CaZn$_{2}$GaAl (space group I-4m2), zinc-site magnesium, 1 in 10 / BEEF-vdW (remark: doubtful: it includes the strain energy of another functional's geometry) / substitution energy: 0.69 eV
Pb2Sn4CdHgTe8 (space group Fmmm) / HSE06 / computed band gap: 0.00 eV
Ag$_{3}$SnSe$_{3}$ (space group R-3), neutral selenium antisite on the tin site, 28-atom cell / r2SCAN+rVV10 / density of states within about 0.4 eV of the Fermi level: 0.247 states/eV per atom
Ti2Ge (space group I4/mcm) / PBEsol+DMFT / largest lasting moment of a d shell in the paramagnet: 0.105 μB / largest instantaneous moment of a d shell: 1.649 μB